We ran HISS on IrCdF$_{6}$ (R$\bar{3}$, No. 148) (remark: doubtful) and found that its theoretical band gap is 3.33 eV.

When W3S8O (Cmmm) is calculated with GFN1-xTB (tight binding), the theoretical band gap is 0.00 eV.